Simulation summary

| Compound | Space group | System | Functional | Calculated smallest direct gap [eV] | experiment |
|---|---|---|---|---|---|
| Sc1 Te4 | - | (100) thin film, thickness: approx. 13 Å | DFT-HSE06 | 0.883 | - |
| Bi1 Ca1 Li1 | Pnma | (100) slab, film thickness 11.5 Å | HSEsol | 0.861 | - |
| BaSrCa2Sb2O | I4mm | (100) surface, 4.8 Å film | HISS | 1.185 | - |
| tetragonal perovskite CsSrCl<sub>3</sub> | - | (100) slab, film thickness 7.8 Å | HSE12s | 6.243 | - |
| O3 P1 Tl1 | P2<sub>1</sub>/c | (001) slab, film thickness 6.0 Å | DFT-HSE06 | 5.286 | - |
| Br1 H1 K2 O1 | P2<sub>1</sub>/m | (010) slab, film thickness 4.2 Å | HISS | 5.430 | - |
| KLi2LuSb2 | P-3m1 | (11-20) surface, 9.2 Å film | DFT-HSE06 | 1.616 | - |
| H6 Li2 Pt1 | Fm-3m | - | HISS | 6.186 | - |
| As3 Ga6 P2 Sb1 | Cm | (010) slab, film thickness 12.0 Å | mBEEF | 1.523 | - |
| Al3 B1 N2 P2 | P3m1 | (11-20) slab, film thickness 4.9 Å | DFT-HSE06 | 2.219 | - |
| Cd5 S1 Te4 | I-4m2 | (100) slab, film thickness 4.5 Å | DFT-r2SCAN | 1.979 | - |
| weissbergite (TlSbS2) | P-1 | - | v2-sregTM | 1.685 | smallest direct gap = 1.69 eV (300 K, reflectivity) |